Calculated properties

formula, system, method, remark, surface concentration of water [H2O per nm²]
(100) surface of body-centred tetragonal (P42/mnm) ZnO, "Δμw = -1.0 eV relative to an isolated H2O molecule at 0 K, most stable of the terminations sampled", r2SCAN+rVV10, not checked against measurements, 5.6